First-principles data

cobalt disilicide in Fm-3m, cleavage fracture on a (111) plane decorated with Hf_Co substitutional defects, fluorite-type structure, 2.05 Hf per nm² (1 per 4 primitive surface cells), charge-neutral cell, cleaved between atomic planes 1.53 Å apart, Si-terminated on both sides; r²SCAN (remark: not checked against measurements); change in relaxed work of separation per Hf atom (bulk-to-surface segregation energy, negative if embrittling) -1.77 eV; relative change in relaxed W_sep vs. the pure crystal -17.3 %; relaxed cleavage energy (sum over both faces) 2.78 J m⁻²